Formula & Symmetry & lab value & Method & Remark & Calculated band gap [eV] \\
\hline
orthorhombic calcium bismuth titanate & - & band gap 3.36 eV & HSE06 & - & 3.95 \\
Na2TlAlO4 & I-4 & - & HSE06 & - & 3.05 \\
scandium monoselenide & P6_3/mmc, #194 & - & r2SCAN & - & 0.00 \\
Al1 As2 Sc6 Se3 & C2/m, #12 & - & r2SCAN & - & 0.00 \\
Gd3 O7 Ta1 & Cmcm, #63 & - & HSE06 & - & 4.83 \\
Pt4 Sb4 Ti3 & I-42m, #121 & - & HSE06 & - & 1.43 \\
Br5 Ca4 Ge1 & C2/m, #12 & - & r2SCAN+rVV10 & - & 0.00 \\
Ni2 P3 Ti4 & Amm2, #38 & - & r2SCAN & - & 0.00 \\
Co1 Cu1 Pt2 & I4/mmm, #139 & - & HSE06 & - & 0.00 \\
Er7FeI12 & R-3 & - & HSE06 & 4f levels left out & 0.52 \\
Heusler Co2ZrSn & Fm-3m, #225 & - & r2SCAN & - & 0.00 \\
Fe1 Ni8 S8 & Fm-3m, #225 & - & HSE06 & - & 0.00 \\
Fe1 Mg1 Sn2 & Cmcm, #63 & - & r2SCAN & - & 0.00 \\
Br6 Hf1 Li2 & P-31m, #162 & - & HSE06 & - & 4.34 \\
NiPd3Te2 & Ibam & - & HSE06 & - & 0.00 \\
La1 Rb1 Te3 Zn1 & Cmcm, #63 & - & r2SCAN+rVV10 & - & 1.91 \\